{"formula": "Si(100)-(2×1) with coadsorbed OH and H (one pair per dimer, all OH along one edge of the dimer row)", "case": "band of the N-C stretch of CH3 bonded to N (mixed with the C-C stretch of CH3 bonded to C; the lower in wavenumber of 2 such; 3 modes per cell) at the reacting site after the step O-H* + Hf(NEtMe)4 → O-Hf(NEtMe)3* + HNEtMe, supercell cross-section 1.2 nm²", "xc": "r2SCAN+rVV10", "remark": "the product may have lower forms", "mean length of the stretching bonds [Å]": 1.454, "Cartesian force constant between the bond's two atoms (along the bond) [eV/Å²]": 19.6, "share of the named motion in the band [%]": 25}
{"formula": "(101)-oriented alpha-cristobalite SiO2 with 4.9 Q3 Si-OH surface sites per nm²", "case": "band of the O-H stretch of weakly hydrogen-bonded OH bonded to Si (the lower in wavenumber of 2 such; one mode per cell) at the reacting site after the step O-H* + HfCl4 → O-HfCl3* + HCl, supercell cross-section 1.6 nm²", "xc": "r2SCAN+rVV10", "remark": "the product may have lower forms", "mean length of the stretching bonds [Å]": 0.969, "Cartesian force constant between the bond's two atoms (along the bond) [eV/Å²]": 45.3, "hydrogen-bond length from H to Cl [Å]": 2.26}
{"formula": "(0001) surface of AlN with three quarters of the outermost aluminum atoms bonded to OH and the remainder to H2O", "case": "band of the O-H stretch of weakly hydrogen-bonded OH bonded to Al (the lower in wavenumber of 2 such; 5 modes per cell), supercell cross-section 1.0 nm²", "xc": "rev-vdW-DF2", "remark": "the slab has an unscreened polarization field", "mean length of the stretching bonds [Å]": 0.979}
{"formula": "hydroxylated α-Al2O3(0001) (15.3 bridging OH/nm²)", "case": "band of the Hf-O stretch of O bonded to two Al and Hf (mixed with the skeletal bend at Al bonded to six O; Al-O stretch of O bonded to two Al and Hf; one mode per cell) at the reacting site after the step O-H* + HfI4 → O-HfI3* + HI, supercell cross-section 1.4 nm²", "xc": "r2SCAN+rVV10", "remark": "the product may have lower forms", "mean length of the stretching bonds [Å]": 1.951, "Cartesian force constant between the bond's two atoms (along the bond) [eV/Å²]": 16.9, "share of the named motion in the band [%]": 38}
{"formula": "(0001)-oriented β-Si3N4 with 6.0 NH2 and 6.0 NH surface species per nm²", "case": "band of the C-H stretch of CH3 bonded to N (mixed with the antisymmetric C-H stretch of CH3 bonded to N; the 2nd highest in wavenumber of 3 such; 3 modes per cell) at the reacting site after the step N-H* + Hf(NMe2)4 → N-Hf(NMe2)3* + HNMe2, supercell cross-section 1.5 nm²", "xc": "r2SCAN+rVV10", "remark": "the product may have lower forms", "mean length of the stretching bonds [Å]": 1.102, "Cartesian force constant between the bond's two atoms (along the bond) [eV/Å²]": 27.0, "share of the named motion in the band [%]": 63}
{"formula": "Ge(100)-(2×1) with coadsorbed OH and H (one pair per dimer, all OH along one edge of the dimer row)", "case": "band of the O-H stretch of OH bonded to Ge (one mode per cell) at the reacting site after the step O-H* + SiMe3(NMe2) → O-SiMe3* + HNMe2, supercell cross-section 1.3 nm²", "xc": "r2SCAN+rVV10", "remark": "the product may have lower forms", "mean length of the stretching bonds [Å]": 0.964, "Cartesian force constant between the bond's two atoms (along the bond) [eV/Å²]": 49.2}
{"formula": "hydroxylated monoclinic ZrO2(-111), with 2.3 terminal OH, 2.3 bridging OH and 2.3 H2O per nm²", "case": "band of the O-H stretch of hydrogen-bonded OH bonded to two Zr (3 modes per cell), 1.3 nm² cell", "xc": "r2SCAN+rVV10", "mean length of the stretching bonds [Å]": 0.976, "Cartesian force constant between the bond's two atoms (along the bond) [eV/Å²]": 43.3, "hydrogen-bond length from H to O [Å]": 2.13}
{"formula": "bare monoclinic HfO2(-111)", "case": "band of the Hf-Cl stretch of Cl bonded to Hf (one mode per cell) at the reacting site after the step HfCl4 → HfCl3* + Cl*, 1.3 nm² cell", "xc": "PBEsol", "remark": "the product may have lower forms", "mean length of the stretching bonds [Å]": 2.307}